We ran r²SCAN on CoFe₄Mn₂Ni (No. 99) and found that its net spin moment is 2.56 Bohr magnetons per atom.
We ran PBEsol on the (110) surface of Fe2CoNi (P4/mmm) (8.2 Å film) and found that its net spin moment is 2.01 Bohr magnetons per atom.
We ran PBEsol on Hf₂O₈TiZr (No. 82) and found that its cell volume per atom is 10.7 Å^3/atom.
We ran r²SCAN on a neutral S interstitial in Pb5S4Se (C2/m) (30-atom cell, from the pure elements) (remark: doubtful: it includes the strain energy of another functional's geometry) and found that its E_f is 1.77 eV.
We ran PBE on Ta substituting for Ge in HfGe2TiO8 (Cmmm) (1 in 4) and found that its calculated largest energy gap near the Fermi level is 1.484 eV and its calculated E_gap (HOMO-LUMO) is 0.000 eV.
We ran HSE06 on vanadium at the Si position (site 2 of 2) in HfO₈Si₂Zr (No. 8) (doped with 12.5% vanadium) and found that its calculated E_gap (HOMO-LUMO) is 3.398 eV, its total magnetic moment per cell is 1 Bohr magnetons and its highest spin moment of any atom is 0.980 Bohr magnetons.
We ran vdW-DF-C09 on Ba₄CsI₁₂Rb₃ (No. 6) (remark: doubtful: it includes the strain energy of another functional's geometry) and found that its formation energy referenced to the Pnma phases of CsBaI₃ and RbBaI₃ is 0.429 meV/atom.
When an ε-bismuth sesquioxide(001) slab (No. 56) (t_film = 11.2 Å) is calculated with PBEsol, the calculated smallest direct gap is 1.679 eV. Experiment gives bulk Bi2O3 (β, tetragonal, P-421c) a band gap of 2.58 eV.